Calculated properties

HISS run on Ti4CoAl3 (space group Cm) finished: near-Fermi-level density of states (DOS, window half-width ≈ 0.2 eV) = 0.452 states/eV per atom
SCAN+rVV10 run on InAg3Mg2 (space group P-3m1), (11-20) facet, 9.4 Å thick finished: E_vac − EF = 4.21 eV